Calculated properties

| formula | symmetry | method | result |
|---|---|---|---|
| La3FeGa5 | P-62m | r2SCAN meta-GGA | gallium 4s occupation number per atom 1.1; normalized first moment of the occupied Ga 4s projected density of states about E$_{F}$ -6.06 eV; gallium 4p occupation number per atom 2.1; normalized first moment of the occupied Ga 4p projected density of states about E$_{F}$ -2.23 eV |
| tetragonal Cu$_{5}$Au$_{2}$Ga | I4/mmm, #139 | r2SCAN meta-GGA | gallium 4p occupation number per atom 2.9; normalized first moment of the occupied Ga 4p projected density of states about E$_{F}$ -4.05 eV |
| rhombohedral Nb$_{2}$Cr$_{3}$Mn | R$\bar{3}$m, #166 | r2SCAN meta-GGA | niobium 4d occupation number per atom 4.2; normalized first moment of the occupied Nb 4d projected density of states about E$_{F}$ -2.21 eV; chromium 3d occupation number per atom 5.2; normalized first moment of the occupied Cr 3d projected density of states about E$_{F}$ -2.00 eV; manganese 3d occupation number per atom 5.7; normalized first moment of the occupied Mn 3d projected density of states about E$_{F}$ -2.41 eV |
| hexagonal Sc$_{3}$NiRh$_{2}$Sn$_{3}$ | P$\bar{6}$2m, #189 | r2SCAN meta-GGA | scandium 3d occupation number per atom 1.8; normalized first moment of the occupied Sc 3d projected density of states about E$_{F}$ -2.15 eV; nickel 3d occupation number per atom 8.9; normalized first moment of the occupied Ni 3d projected density of states about E$_{F}$ -2.16 eV; rhodium 4d occupation number per atom 8.5; normalized first moment of the occupied Rh 4d projected density of states about E$_{F}$ -2.46 eV |
| trigonal KNpSnCl$_{6}$ | P$\bar{3}$1c, #163 | r2SCAN+U | potassium 3p occupation number per atom 6.0; K 3p-band center vs. VBM (occupied states) -13.17 eV; neptunium 6d occupation number per atom 1.6; neptunium 5f occupation number per atom 4.2; Np 5f-band center vs. VBM (occupied states) -0.29 eV; tin 5s occupation number per atom 2.0 |
| orthorhombic CsTl$_{3}$Br$_{4}$ | Cmmm, #65 | r2SCAN+rVV10 | cesium 5p occupation number per atom 6.0; Cs 5p-band center vs. VBM (occupied states) -7.23 eV; thallium 6s occupation number per atom 2.0; Tl 6s-band center vs. VBM (occupied states) -3.70 eV; thallium 6p occupation number per atom 0.8; bromine 4p occupation number per atom 5.5 |
| ThRhAl | P-62m | r2SCAN meta-GGA | aluminum 3p occupation number per atom 2.0; normalized first moment of the occupied Al 3p projected density of states about E$_{F}$ -2.63 eV |
| tetragonal Ca$_{3}$YIn$_{4}$ | P4/mmm, #123 | r2SCAN meta-GGA | yttrium 4d occupation number per atom 2.1; normalized first moment of the occupied Y 4d projected density of states about E$_{F}$ -1.98 eV; indium 5s occupation number per atom 1.5; normalized first moment of the occupied In 5s projected density of states about E$_{F}$ -5.44 eV; indium 5p occupation number per atom 2.6; normalized first moment of the occupied In 5p projected density of states about E$_{F}$ -1.73 eV |